First-principles data

At the DFT-r2SCAN level, InGa2Al2Sb5 (I-4m2) shows a minimum optical phonon frequency ω_min at the Γ point (imaginary modes negative) of 40.73 cm-1, a Tr(κ_L)/3 at room temperature of 16.34 W m-1 K-1, a basal-plane (⊥ c) lattice thermal conductivity at room temperature of 19.26 W m-1 K-1 and a κ_l,avg (300 K, no isotope scattering) of 16.58 W m-1 K-1.